## YCuSTe (space group #14), (100) facet, 12.4 Å thick film
GGA-PBEsol results
calculated min. direct gap: 0.622 eV

## CdS (space group #59), Cl_{S} center (site 1 of 2), site fraction 1/12
r2SCAN+rVV10 results
energy of substitution: 0.95 eV

## Fe2P2O7, (010) slab, thickness ≈ 12 Å, Co substituted for the outermost Fe
GGA-PBEsol results
average nearest-neighbor distance: 1.615 Å
thickness between the outermost atoms: 10.70 Å
substituent–host nearest-neighbor distance in the film: 1.946 Å

## MnCoTe2 (space group #115), two-dimensional (2D) nanosheet, 1 layer thick
HSE06 hybrid DFT results
calculated band gap: 0.00 eV

## Mo2VReTe8 (space group #44), Mo_{i}⁰ center, supercell of 24 atoms
rVV10 results
remark: doubtful: the moment doesn't fit the electron count, so bands are partly filled on this k-mesh
total magnetization of the cell: 1.008 μB
max. atomic spin moment m_s: 1.071 μB

## Fe2Bi5O12 (space group #2), S_{O} center (site 3 of 4), site fraction 1/24
r2SCAN meta-GGA results
remark: not the ground state
unit cell dimension a: 5.846 Å
unit-cell parameter b: 7.033 Å
unit-cell edge length c: 7.560 Å
average nearest-neighbor distance at the 4-coordinate dopant site: 2.708 Å
atomic volume change ΔΩ/Ω_0: 4.635 %

## Ni2AuCu (space group #119), Va_{Ni}⁰ center (site 1 of 2), supercell of 32 atoms
r2SCAN meta-GGA results
mean outward displacement of first-shell atoms from the defect site: -0.002 Å
largest atomic shift in the host crystal: 0.076 Å

## GaAlN2 (space group #29), (100) facet, 10.9 Å thick film
HSE06@PBE results
E_vac − E_CBM: 3.10 eV